First-principles data

tetragonal VMn₂Zn (P4/mmm) by DFT-r2SCAN -> magnetic moment per atom 0.0 μB/atom
monoclinic KGdP₄O₁₂ (P2₁) by DFT-r2SCAN -> magnetic moment per atom 0.4 μB/atom
tetragonal Pd₂VAl (P4/mmm) by DFT-r2SCAN -> magnetic moment per atom 0.0 μB/atom
monoclinic Cs₂Br₅Cl₁₂ (C2/m) by r2SCAN+rVV10 -> magnetic moment per atom 0.0 μB/atom
rhombohedral K₄PaU₃Se₈ (R3̄m) by r2SCAN+rVV10 -> magnetic moment per atom 0.7 μB/atom
tetragonal Li₂VF₆ (P4₂/mnm) by r2SCAN+U -> magnetic moment per atom 0.1 μB/atom
tetragonal YFe₂B₂C (I4/mmm) by DFT-r2SCAN -> magnetic moment per atom 0.0 μB/atom
hexagonal LiBa₃RuIrO₉ (P6₃mc) by DFT-r2SCAN -> magnetic moment per atom 0.0 μB/atom